r²SCAN+rVV10 run on SrZnSb₂ (space group #129) finished: real part of the dielectric function at 633 nm = 7.3, optical dielectric constant (imaginary part, 633 nm) = 4.5
r²SCAN run on SrMg10Pd2 (space group Fmmm) finished: real part of the dielectric function at 633 nm = -16, optical dielectric constant (imaginary part, 633 nm) = 12